Computed values

α-krypton(II) fluoride by BSE on r2SCAN → fluorine K-edge XANES linear dichroic signal 9.94 Mb, BSE core-exciton binding energy of the first F K-edge peak 5.6 eV
MgCo2O4 (Fd-3m) by r2SCAN+U+rVV10 → K_0 219 GPa
hexagonal InGaSe₂ (P6̄m2, #187) by HSE06+D3 → cell volume per atom 25.8 Å^3/atom
orthorhombic Cu₃Al₄Si₄ (100) surface (Ibam, #72) by DFT-PBEsol → γ_surf 1.17 J/m^2
orthorhombic CdZnP₄ (C222₁, #20) by HSEsol → static k value 16.8
tetragonal CsSiBS₄ (I4̄, #82) by DFT-r2SCAN → E_form -0.96 eV per atom
monoclinic NaVCl₆ (C2/c, #15) by DFT-HSE06 → computed energy gap 1.80 eV
orthorhombic silver tetrabromomercurate(II) (Ag₂HgBr₄) (Cmmm, #65) by r2SCAN+rVV10 → density 6.56 g/cm³, signed distance to the hull of all other phases (positive above) 9 meV per atom, cohesive energy of the solid 2.33 eV per atom
AtBr (Pnma) by HSE06+D3 → cell volume per atom 35.7 Å^3/atom
monoclinic Y₂PaRh₂ (C2/c, #15) by DFT-PBEsol → shear elastic modulus 34 GPa, Young's modulus 90 GPa
1T-titanium(IV) telluride (P3̄m1, #164) by G0W0 from r2SCAN → G0W0 electron lifetime at 2 eV 3.2 fs, inelastic mean free path of electrons at 2 eV from one-shot GW 0.8 nm, inelastic mean free path of electrons at 5 eV from one-shot GW 1.7 nm, hot-hole lifetime at 2 eV (G0W0) 6.9 fs, G0W0 hole inelastic mean free path at 2 eV 2.9 nm
trigonal zirconium(IV) molybdate (ZrMo₂O₈) (P3̄m1, #164) by DFT-r2SCAN → net magnetization 0.00 μB/atom
Cu6HfTaTe7I (R3m), temperature: 300, bands: hse06, carriers: electrons, doping: 19 by strained cells' stresses (r2SCAN) → longitudinal modulus used as AMSET input 57 GPa
tetragonal Al₂BiSb (110) surface (I4̄2d, #122) by r2SCAN+rVV10 → ionization potential 4.79 eV
SrMg2O3 (Immm) by r2SCAN0 → E_form -2.92 eV per atom
monoclinic TlBiNiMnO₆ (Pc, #7) by r2SCAN+U → density 9.16 g/cm³, signed distance to the hull of all other phases (positive above) 26 meV per atom